Computed values

When Nb4Co2Ag in Cmmm is calculated with r²SCAN, the near-Fermi-level density of states (DOS, window half-width ≈ 0.4 eV) is 0.959 states/eV per atom and the mixing energy relative to Nb4Co3 and Nb4Ag3 in the P6/mmm structure is 71.90 meV per atom.
When Au substituting for Pt (site 2 of 2) in Pt3CuAl8 in C2/m (1 in 9) is calculated with vdW-DF (remark: doubtful: it includes the strain energy of another functional's geometry), the energy of substitution is 1.5 eV.
When indium-site tin in intermetallic LaInAl in #157 (1/9 substitution) is calculated with r²SCAN, the near-Fermi-level density of states (DOS, window half-width ≈ 0.4 eV) is 0.546 states/eV per atom.
When the (11-20) surface of Hf2ZrN2 in R3m (8.0 Å film) is calculated with PET-OMat-S (machine-learned potential), the γ_surf is 1.9 J/m².
When V2NAs in #194 is calculated with r²SCAN+rVV10, the near-Fermi-level density of states (DOS, window half-width ≈ 0.2 eV) is 0.769 states/eV per atom.
We ran HISS on intermetallic Ni4ZnAl in #12 and found that its near-Fermi-level density of states (DOS, window half-width ≈ 0.2 eV) is 0.358 states/eV per atom.
When the yttrium germanide Y2Ge3 in #71 is calculated with optB88-vdW, the near-Fermi-level density of states (DOS, window half-width ≈ 0.2 eV) is 0.368 states/eV per atom.
When a (101)-oriented film of platinum telluride PtTe (≈14 Å thick, Te → Se substitution at the outermost Te sites) is calculated with LDA, the work function Φ is 5.4 eV.
We ran r²SCAN on the neutral hydrogen interstitial in yttrium scandium indium nitride YSc3In2N6 in #164 (36-atom supercell) and found that its displacement d_max of the most displaced host atom is 0.251 Å.
When Ti substituting for Al in delafossite CuAlO2 in R-3m (1 in 16) is calculated with r²SCAN+rVV10, the net μ_spin per cell is 1 μ_B.
We ran PBEsol on the neutral hydrogen vacancy in strontium zinc bismuth hydride SrZnBiH in #156 (36-atom supercell) and found that its calculated gap between the highest occupied and lowest unoccupied levels is 0.000 eV.
We ran r²SCAN on the ruthenium iridium sulfide RuIr3S8 in #148 and found that its E_form is -0.5 eV per atom.
We ran HSE06 on a (100)-oriented film of ScGeO (around 7 Å in thickness, indices relative to the ordered structure's axes, outermost Sc exchanged for Bi) and found that its calculated band gap is 0.0 eV.
When the lithium magnesium zinc nitride Li2MgZnN2 in #160 is calculated with HSE06, the electron effective mass is 0.23 m₀.
When the (010) facet of intermetallic WRhPt3Ni in #63 (film thickness 14.0 Å) is calculated with AM05, the work function Φ is 4.8 eV.
When phosphorus-site tellurium (site 3 of 3) in In5GaP3As3 in #25 (1/6 substitution) is calculated with TM (remark: doubtful: it includes the strain energy of another functional's geometry), the energy of substitution is 0.7 eV.
When the (100) facet of barium zinc aluminum silicide BaZnAlSi2 in #119 (film thickness 6.7 Å) is calculated with PBEsol+D3(BJ) (remark: doubtful), the work function Φ is 3.5 eV.
We ran r²SCAN+D4 on the rubidium calcium zinc selenide Rb2CaZn2Se4 in #12 and found that its calculated largest eigenvalue gap in the neighborhood of the Fermi level is 2.337 eV and its calculated gap between the highest occupied and lowest unoccupied levels is 2.337 eV.
We ran r²SCAN-L on the (11-20) surface of SrMgZn in P-6m2 (12.0 Å film) (remark: doubtful: it includes the strain energy of another functional's geometry) and found that its γ_surf is 0.6 J/m².
When Pd2Cd in P-1 is calculated with HSE06, the atomic volume is 16 Å³ per atom.
When the zinc cadmium sulfide Zn5Cd3S8 in #8 is calculated with MACE-MPA-0 (machine-learned potential), the atomic volume is 22 Å³ per atom.
When the (100) facet of orthorhombic perovskite YInO3 (film thickness 11.6 Å) is calculated with HISS, the conduction band minimum below the vacuum level is 3.1 eV.
We ran rVV10 on sulfur-site bromine (site 4 of 8) in tungsten molybdenum vanadium sulfide WMo2VS8 in #156 (1/24 substitution) and found that its near-Fermi-level density of states (DOS, window half-width ≈ 0.4 eV) is 0.182 states/eV per atom, its near-EF spin polarization is -20.36 %, its net μ_spin per cell is 1.31 μ_B and its largest local spin magnetic moment μ_spin is 0.393 μ_B.
When the tantalum chromium tungsten nitride Ta4CrW3N4 in #107 is calculated with r²SCAN, the bulk elastic modulus is 333 GPa.